Simulation summary

## Ga3≡N• dangling bond near the Si3N4/polar GaN interfaces, 0.8 Å into the GaN from interface 2, the N face, (000-1), of GaN against Si3N4, total charge +1, reaction: N-H + H on an anion → bare N + H2
HISS results
remark: one path at one site in one model; more than one step, with one saddle converged; a lower spin state wasn't relaxed; not checked against measurements
energy of the transition state relative to the neutral dangling bond alone, H2 in the gas and a hole at the valence edge of GaN: -0.46 eV